First-principles data

Within r2SCAN+rVV10, Cl substituting for Si at the coincidence interface of Si-terminated CoSi2(111) with two sheets of graphene (substituting on the most compressed Si site, one solute atom per 1.10 nm², matched at 3:7 surface cells, rotated by 10.9°, graphene strained by 0.1% and 0.1%) (remark: not checked against measurements; an idealized interface, with no sites tried inside the graphene) is found to have an impurity segregation energy with respect to a substitutional lattice site in bulk CoSi2 (negative if bound) of -0.25 eV. Bi on Ge's site next to P on Ge's site in diamond-cubic Ge [Fd-3m] (in its lowest form at each charge) was studied in HSE06 hybrid DFT (remark: the pair may not be bound), where its ΔV_rel (q = +2, EF = EV) equals 15.1 Å^3, its trace of the relaxation volume tensor for q = +2, EF at the CBM equals 31.3 Å^3, its strain derivative of the defect formation energy, dE_f/dε, for biaxial tension in the (001) plane, q = +2, EF at the VBM equals -89 meV/% and its dE_f/dε (uniaxial stress ∥ [110], tensile ε > 0, q = +2, EF = E_VBM) equals -43 meV/%. C2H5 adsorbed on the Mo(110) surface precovered with 3.6 × 10^14 PF3/cm² (supercell area of 1.12 nm²) was studied in RPBE//rev-vdW-DF2 (remark: the same calculation in rev-vdW-DF2 missed its lab check on clean surfaces), where its formation energy relative to CH4(g) and H2(g) equals 1.20 eV and its change in adsorption energy relative to the clean surface (positive = weaker binding) equals -0.12 eV. Li on Zn's site next to Li on Zn's site in wurtzite ZnO [P63mc] (charge -1, spin 1/2, about C1 symmetry, nucleus: Zn with 4 O at 1.95 to 1.98 Å, 1.98 Å from the atom with the most spin) was studied in DD-PBE0 on HSE06 geometries (remark: the isotropic part lacks core polarization), where its ⁶⁷Zn Fermi contact parameter a equals -20.0 MHz and its Zn-67 anisotropic HFCC A_dip (A∥ = A_iso + 2A_dip) equals -2.05 MHz. Within HSE06 hybrid DFT, Sc on Ga's site next to a vacancy of Ga in wurtzite GaN [P63mc] (charge 0, spin 3/2, about Cs symmetry, nucleus: Sc with 4 N at 1.99 to 2.11 Å, part of the defect, 4.63 Å from the atom with the most spin) (remark: transition-metal guests' couplings missed their lab check) is found to have a ⁴⁵Sc HFC principal component Aii (smallest by absolute value) of -0.90 MHz, an eigenvalue of the hyperfine matrix A(⁴⁵Sc) with the middle absolute value of -1.07 MHz, a scandium-45 principal hyperfine parameter of greatest magnitude of 1.34 MHz and a core-polarisation contribution to A_iso(⁴⁵Sc) of 0.20 MHz. Within r2SCAN+rVV10, the band of the umbrella of CH3 bonded to N (mixed with the antisymmetric deformation of CH3 bonded to Si; 2 modes per cell) at the reacting site after the step SiMe3* → SiMe2* + Me* (earlier: SiMe3(NMe2) dissociates at its bond to NMe2) on bare Ir(111) (1.0 nm² cell) (remark: not checked against measurements; the product may have lower forms) is found to have an infrared band strength per cell for out-of-plane polarisation of 1.4 km/mol. Within r2SCAN molecular dynamics, one impact of a neutral 35 eV Ar atom on amorphous InGaZnO4 (bare surface) (incident along the surface normal, impact point 0.1 Å from the centre of the widest gap among the topmost atoms, path 1.13 Å from O at 1.8 Å below the top and 1.83 Å from Zn at 2.4 Å below the top, substrate at 0 K, depths relative to the highest host atom, positive downward) (remark: one trajectory, not a mean; a learned potential made the glass) is found to have a kinetic energy of the target slab 35.4 fs into the simulation of 10.42 eV, a kinetic energy of the target slab 42.7 fs into the simulation of 9.58 eV, a kinetic energy of the target slab 65.2 fs into the simulation of 14.50 eV, a kinetic energy of the target slab 83.4 fs into the simulation of 18.30 eV, a kinetic energy of the target slab 181.5 fs into the simulation of 12.75 eV and a kinetic energy of the target slab 261.7 fs into the simulation of 11.95 eV. A Si atom (bonded to 1 F at 1.58 Å, 2 O at 1.64 to 1.66 Å and 1 N at 1.76 Å; bonded to the added F; 2.4 Å into the amorphous Si4O5N2 from the interface) at an O vacancy with added F (charge -1; 2.1 Å into the amorphous Si4O5N2 from the interface) in a stack of Si(001) with an overlayer of Si4O5N2 was studied in PBEsol ΔSCF on HSE06 geometries (remark: atoms' shifts narrowly missed their lab check; one small model of the interface; the frozen core made Si's shifts 12% too large in test molecules), where its EB(Si 2p, with defect) − EB(Si 2p, same atom without defect) equals -0.12 eV, its initial-state part of the defect-induced Si 2p BE shift (same atom, with vs. without the defect) equals -0.09 eV and its final-state (screening) contribution to the Si 2p binding energy shift relative to the same atom in the defect-free structure equals -0.03 eV. a regular Sn-Al bond with added 2 F near the interface of amorphous Al2O3 on SnO(001) (0.7 Å deep in SnO, measured from interface 1) was studied in HSE06+D3(BJ) (remark: one site in one model; not checked against measurements), where its binding energy (positive if bound) relative to 2 separate atoms of interstitial F 5.5 Å into the SnO (Fermi level at the VBM of SnO) equals 2.06 eV, its binding energy (positive if bound) relative to 2 separate atoms of interstitial F 5.5 Å into the SnO (Fermi level at mid-gap of SnO) equals 2.31 eV and its binding energy (positive if bound) relative to 2 separate atoms of interstitial F 5.5 Å into the SnO (Fermi level at the CBM of SnO) equals 2.28 eV. Within HISS, a nearest-neighbor V(O)–Si(Hf) pair in ordered Hf0.5Zr0.5O2 [Pc] (on the O sublattice with 2 Hf and 1 Zr neighbours, average bond length 2.11 Å, total magnetization 1 μB for q = +1 and 0 μB for q = 0, in a metastable structure at q = +1) (remark: it has rearranged away from the named sites; one charge is never the lowest (negative U); the host also self-traps holes; such values missed their lab check) is found to have an emission linewidth at 0 K for hole capture by the 0 charge state of 0.58 eV. Within transition-state theory on r2SCAN+rVV10 with PBEsol's prefactor, a single Fe adatom at an A step (with a square microfacet) of Pd(111) (remark: this method missed its lab check on barriers; the adatom is metastable, as it's lower once it enters or rearranges the surface; the slab's magnetism may be an artefact) is found to have an on-terrace surface-diffusion hopping rate per path at 25 °C of 3e+10 s⁻¹ and an on-terrace surface-diffusion hopping rate per path at 100 °C of 7.6e+10 s⁻¹. Within r2SCAN meta-GGA, an O vacancy–H complex in the interface region of SiO2 on Si(001), model no. 3 (0.3 Å from interface 1 on the Si side) (remark: one site in one model; not checked against measurements) is found to have a binding energy Eb referenced to an isolated H atom, positive for a bound state, with the defect charge unchanged at 0 of 1.82 eV, a binding energy relative to an isolated H atom with the Fermi level at the Si valence band maximum (positive = bound) of 2.39 eV, a binding energy relative to an isolated H atom with the Fermi level at Si midgap (positive = bound) of 2.01 eV and a H binding energy with respect to the isolated atom, Fermi energy at the conduction-band edge of Si (positive if binding is favourable) of 2.08 eV. Within rev-vdW-DF2, the reaction TaF5* → TaF4* + F* on Al-terminated Al3Ta(110) precovered with 7.2 CH3 per nm² (1.4 nm² cell) (remark: this method missed its lab check on clean surfaces' barriers; the layer has a lower arrangement that the search missed; the saddle has no imaginary mode on a rigid slab; the layer rearranges into a lower form than its reference; any barrier to entering the layer is left out) is found to have an energy of the activated complex relative to the reactant in the gas phase of -0.25 eV. An O atom (bonded to 2 In and 2 Zn at 2.01 to 2.18 Å) in a-InGaZnO (In:Ga:Zn = 5:1:3) (sample 5, generated by quenching, no defect introduced) was studied in r2SCAN with semicore states (remark: such values missed their lab check; a learned potential made the glass), where its electric quadrupole coupling constant C_Q of the O-17 nucleus equals 1.87 MHz. hydrogen interstitial (H_i) in amorphous In-W oxide with In:W = 5:1 (electron chemical potential at the CBM, ½H2 as the reservoir) was studied in HSE06 hybrid DFT (remark: a learned potential made the glass; the activation energy is too high, to judge by measurements on In-Ga-Zn oxides), where its SD over samples of E_f,min + Em,LR, q = +1 equals 0.12 eV. the CH3CH(CH3)OH* → CH3CH(CH2)OH* + H* step on an Rh(111) slab with 2.5 Me-amd per nm² already adsorbed (1.57 nm² cell, Me-amd: N,N'-dimethylacetamidinate) was studied in r2SCAN+rVV10//rev-vdW-DF2 (remark: the same calculation in rev-vdW-DF2 missed its lab check on clean surfaces' barriers; the slab's lower magnetic state isn't used), where its forward activation barrier from the adsorbed reactant equals 0.72 eV. Si on Al's site next to Zn on Al's site in wurtzite AlN [P63mc] (in its lowest form at each charge) was studied in DD-r2SCAN (remark: not checked against measurements), where its minimum principal component of the elastic dipole tensor, charge state +1, Fermi level at the valence band maximum (positive for expansion) equals -1.6 eV, its intermediate principal value of the elastic dipole tensor (positive = expansive) for charge state +1, Fermi level at the VBM equals -0.7 eV and its most positive principal value of the elastic dipole tensor for charge state +1, Fermi level pinned at the VBM (positive for an expansive defect) equals 4.3 eV. Within r2SCAN ΔSCF on r2SCAN+rVV10 geometries, a surface O atom (bonded to H and Hf, and to Ti of the adsorbate; 2.0 Å below the adsorbate-free surface's top heavy atom; one of 2 alike) beside intact adsorbed TiF4 on amorphous HfO2 with a surface OH density of 6.7 nm⁻² (coverage 0.84 × 10¹⁴ cm⁻²) (remark: its lab check passed, but had no case like this; one small patch, and a learned potential made the glass; partly dissociated, with a bond stretched by over 18%; a bond of the surface opens) is found to have an EB(O 1s) (adsorbate-free surface E_vac = 0, calibrated to one experimental line) of 536.11 eV, an O 1s CLS relative to the substrate component of 1.76 eV, an initial-state contribution to the O 1s core-level shift relative to the substrate peak of 0.77 eV and a final-state contribution to the O 1s core-level shift relative to the substrate peak of 0.99 eV. The reaction 1/2 I2(g) → I(surface) on bare Al(100) following iodine adsorption, 3.1 × 10¹⁴ cm⁻² I added (1.27 nm² supercell) was studied in r2SCAN+rVV10 (remark: this method missed its lab check; a rebuilt layer, which a real surface needn't reach), where its mean energy of reaction for building up this coverage from zero equals -1.58 eV and its mean reaction energy between 0.8 nm⁻² and this coverage equals -1.62 eV. An In atom (bonded to 5 O at 2.08 to 2.28 Å) in a-InZnO (In:Zn = 1:1) (sample 5, generated by quenching, no defect introduced) was studied in LAK on r2SCAN geometries (remark: such values missed their lab check, which had only other elements; a learned potential made the glass), where its ¹¹⁵In nuclear quadrupole coupling constant (C_Q) equals 244 MHz. Within DFT (PBEsol), diffusion of the pair of substitutional B and a vacancy on Si sites along the (211) twin boundary in C11b WSi2 (remark: not checked against measurements) is found to have a barrier height for diffusive migration along [1-20] of 1.89 eV, a barrier height for diffusive migration along [21-5] of 1.89 eV and a lowest activation energy for migration along the boundary minus that in the bulk of 1.20 eV. A Zn atom (bonded to 5 O at 1.95 to 2.49 Å) in a-InZnO (In:Zn = 1:5) (sample 6, generated by quenching, no defect introduced) was studied in r2SCAN with semicore states (remark: such values missed their lab check; a learned potential made the glass; the sign means little, as η is near 1), where its QCC C_Q for Zn-67 equals -16.2 MHz. Within r2SCAN meta-GGA, an O atom (bonded to 1 In and 3 Zn; 3.43 Å from the defect) at two interstitial H from a split H2 (charge 0; as one H on metal and a hydroxyl; the metals nearest to either H are Zn at 1.7 Å, Zn at 1.8 Å, Ga at 2.3 Å, Zn at 2.5 Å and In at 2.7 Å) in a-InGaZnO (In:Ga:Zn = 1:3:6) (remark: not checked against measurements; a learned potential made the glass; with the core hole its sign may differ) is found to have an initial-state O 1s core-level binding energy shift relative to the O average in the defect-free film of -0.09 eV and a ΔEB(O 1s, initial state) with respect to the same site in the defect-free cell of -0.01 eV. Within r2SCAN meta-GGA, a Ga atom (bonded to 5 O; 3.65 Å from the defect) at interstitial H (charge -1; as H on metal; nearest metals In at 1.7 Å, In at 2.0 Å, In at 3.1 Å, In at 3.5 Å and Ga at 3.7 Å) in a-InGaZnO (In:Ga:Zn = 10:1:1) (remark: not checked against measurements; a learned potential made the glass; usually not the lowest form at this charge; without the cell's charged background, about 0.2 eV higher per unit of positive charge; with the core hole its sign may differ) is found to have an initial-state Ga 1s core-level binding energy shift relative to the Ga average in the defect-free film of -0.06 eV and a ΔEB(Ga 1s, initial state) with respect to the same site in the defect-free cell of -0.10 eV. Al(CH3)Cl2* dissociating to Al(CH3)Cl* + Cl* on Al/Cu-terminated θ-CuAl2(101) was studied in rev-vdW-DF2, where its dTS(Al-Cl), breaking bond equals 3.17 Å, its TS imaginary mode frequency with a frozen slab (absolute value) equals 62 cm-1, its transition-state net Bader charge of the adsorbate equals -0.32 e and its zero-point energy contribution to the forward activation barrier equals -0.02 eV. the reaction RhCl(CO)2* → RhCl(CO)* + CO* on Si-terminated MnP-type RhSi(011) (axes b < a < c) precovered with 7.6 Cl per nm² (supercell area of 1.58 nm²) was studied in harmonic transition-state theory on optB88-vdW//rev-vdW-DF2 (remark: the same calculation in rev-vdW-DF2 missed its lab check on clean surfaces' barriers; the layer rearranges into a higher form than its reference, and a lower one may exist; an adsorbed state may be short-lived; may be too fast, as any rise to the separated fragments isn't counted), where its log10 of the forward rate coefficient in s⁻¹ at 200 °C equals 7.3, its log10 of the forward rate coefficient in s⁻¹ at 300 °C equals 8.4 and its log10 of the forward rate coefficient in s⁻¹ at 400 °C equals 9.1. Within r2SCAN+rVV10, Zn_S in free-standing monolayer 2H-MoS2 (remark: a lower bound, as the guest's own compounds aren't counted; not checked against measurements) is found to have an E_form (neutral, Mo-rich, hcp Zn reservoir) of 2.18 eV and an E_form (neutral, S-rich, hcp Zn reservoir) of 3.57 eV. Within ωB97M-V//ωB97X-D3(BJ), the gas-phase oxidative addition Ru(PF3)4 + HCl → RuHCl(PF3)4 (remark: this method missed its lab check on activation energies) is found to have a 298 K activation enthalpy for the singlet channel measured from the separated-reactant asymptote of -49.8 kJ mol⁻¹. Within r2SCAN meta-GGA, F solute at the hcp Ru Σ7 (0001) twist grain boundary (1 solute atom per 1.33 nm²) (remark: only its sign was checked against measurements) is found to have a Rice-Wang change in work of separation per solute atom, solute at its most stable site on either fracture surface (negative if embrittling) of -3.43 eV and a change in work of separation per area, solute in the most favourable surface site on either side of the fracture of -0.41 J m⁻². C on O's site with added H near the interface of amorphous Al2O3 on β-Ga2O3(-201) (β-Ga2O3, d = 3.4 Å from interface 1) was studied in HISS (remark: one site in one model; not checked against measurements), where its binding energy Eb referenced to an isolated H atom, positive for a bound state, with the defect charge unchanged at +2 equals 2.82 eV, its binding energy Eb referenced to an isolated H atom, positive for a bound state, with the defect charge unchanged at +1 equals 3.67 eV, its binding energy Eb referenced to an isolated H atom, positive for a bound state, with the defect charge unchanged at 0 equals 3.94 eV, its binding energy Eb referenced to an isolated H atom, positive for a bound state, with the defect charge unchanged at -1 equals 4.15 eV and its binding energy (positive if bound) relative to a free H atom (Fermi level at the CBM of β-Ga2O3) equals 3.79 eV. an In vacancy near the In-terminated InAs(001)/HfO2 interface (3.5 Å into the InAs from interface 2, the lower cation-terminated (001) face of InAs against HfO2, at a site bonded to 4 As) was studied in HSE06 hybrid DFT (remark: one site in one model; one charge is only metastable; the defect moves or rebonds away from this site; this method missed its lab check), where its E(+1/0) − EV, with EV of InAs equals 1.05 eV, its distance below the InAs CBM of the Fermi level at which charge states +1 and 0 have equal formation energy equals -0.80 eV, its +1/0 CTL referenced to the VBM of amorphous HfO2 equals 3.17 eV and its thermodynamic transition level (+1/0), energy below the conduction band minimum of amorphous HfO2 equals 2.39 eV. Zr–O bond cleavage in Zr(OH)2F-OZr(OH)3 (a cluster model of ZrO2) by H2O2 in aqueous solution with the reagent's O–O bond left intact (3 additional explicit water molecules, 1 M etchant, pathway in which the metal first binds the incoming group) was studied in ωB97M-V/SMD//B3LYP-D4 (remark: this method missed its lab check; includes the metal's uptake of water; the metal may hold too few waters; forms with a further bridge, which can be much lower, were left out), where its relative electronic energy of the third intermediate, uncleaved bond and a newly bound group other than H2O on the metal, referenced to the infinitely separated reactants equals -175.6 kJ mol⁻¹, its ΔE_elec(TS4), 2 H transfers, referenced to separated reactants equals -133.7 kJ mol⁻¹, its electronic energy of the fourth intermediate relative to the separated reactants (with the bond whole and a new group other than water on the metal) equals -185.0 kJ/mol, its electronic energy of TS5 (Zr–O bond cleavage) relative to the separated reactants equals -134.2 kJ mol⁻¹ and its relative electronic energy of the product complex (separated reactants set to zero) equals -146.2 kJ mol⁻¹.